DFT results

- cubic MoTeS (space group F-43m, No. 216): r2SCAN+D4 density 6.30 g/cm³, energy relative to the most stable decomposition products 48 meV atom⁻¹, DOS at the Fermi level 0.88 per eV per atom
- perovskite RbPdF3: GGA-PBE density 5.00 g/cm³, energy relative to the most stable decomposition products 56 meV atom⁻¹, cohesive energy per atom 3.45 eV atom⁻¹ [experimental value: density 5.2 g/cm³ (cubic perovskite, single crystal, X-ray)]